Simulation summary

HSEsol run on PbS, freestanding sheet finished: ionization energy = 4.75 eV
LDA run on low cristobalite (SiO2), (001) slab, d_slab = 6.9 Å finished: ionization energy = 8.20 eV [experiment: SiO2 (amorphous): ionisation energy = 9.4 eV]
PBEsol run on rutile GeO2, (101) slab, d_slab = 9.7 Å finished: ionization energy = 7.34 eV
PBE run on AlN, (10-10) surface slab, ~8 Å thick, outermost Al replaced by In finished: ionization energy = 4.72 eV